Calculated properties

At the DFT (r2SCAN) level, Fe substituting for V in B2 VRu in Pm-3m (12.5% Fe) shows a lattice constant a of 2.992 Å, a mean distance from the doped site to its 8 nearest neighbours of 2.575 Å and a change in volume per atom of 0.583 %. According to DFT-PBEsol, S₃TeZr₅ in Cm has a density of states within about 0.4 eV of the Fermi level of 0.636 states/eV per atom and an energy of mixing from Zr5Te4 and Zr5S4 in the I4/m structure of 8.807 meV/atom. According to DFT-PBEsol, the (100) surface of NpCu2Ge2 in I4/mmm (6.0 Å film) has a density of states within about 0.2 eV of the Fermi level of 1.573 states/eV per atom, a spin polarisation near the Fermi level of 70.98 % and a largest spin moment on one atom of 3.900 μB. At the SevenNet-l3i5 (machine-learned potential) level, the (100) surface of Y2HfP3 in I4/mmm (11.6 Å film) shows a surface energy of 1.19 J/m². At the DFT-PBEsol level, Cl₆Li₂RbY in R3̄ shows a lowest optical phonon at the zone centre (negative if imaginary) of 47.64 cm⁻¹. At the hybrid DFT (HSE06) level, Pd₅Pt₄Zn (110) in Pmmm (4.5 Å thick film) shows a density of states within about 0.2 eV of the Fermi level of 0.760 states/eV per atom. At the optB88-vdW level, InPtRhSc (100) in I4̄m2 (8.5 Å thick film) (remark: doubtful: it includes the strain energy of another functional's geometry) shows a surface energy of 1.54 J/m². At the r2SCAN-L level, a Si substitutional on C (Si_C) (next to 1 Al) in Al₃C₄Y₅ in P4/mbm (1/16 substitution) (remark: doubtful: it includes the strain energy of another functional's geometry) shows a substitution energy of 1.97 eV. According to BEEF-vdW, P substituting for Ge in SnGeSi6 in Pmm2 (1 in 4) (remark: doubtful) has a substitution energy of 0.34 eV. According to DFT (r2SCAN), AuCoO₂ (112̄0) in R3̄m (10.0 Å thick film) has a mean distance to the nearest neighbour of 1.932 Å, a distance between the film's outermost nuclei of 8.654 Å and a shortest distance between two atoms of 1.840 Å. At the DFT (r2SCAN) level, a neutral vacancy on the Ge sublattice (V_Ge) in GeS₅Sr₄ in I4 (40-atom supercell, referenced to the pure elements) shows a formation energy of 1.50 eV. According to r2SCAN+SOC, a 2D sheet of CdCl2-type Cl₂Co in R3̄m (1L nanosheet) has an ionization potential of 6.90 eV. At the r2SCAN+D3(BJ)-ATM level, Al₂GaPSb₂ (010) in Cm (4.2 Å thick film) shows an ionization potential of 5.48 eV. At the DFT-PBEsol level, ordered Cd₀.₂₅Zn₀.₇₅Se₀.₅Te₀.₅ (112̄0) in P3m1 (4.2 Å thick film) shows a calculated smallest direct gap of 2.562 eV. According to DFT (LDA), a Sn substitutional on Sb (Sn_Sb) (4-fold site) in Ru₉Sb₈Zn₇ in Fm3̄m (1/8 substitution) (remark: doubtful: it includes the strain energy of another functional's geometry) has a substitution energy of 0.38 eV. At the hybrid DFT (HSE06) level, the (10-10) surface of FeCo3Ni3 in P63/m (11.3 Å film) shows a calculated band gap of 0.00 eV.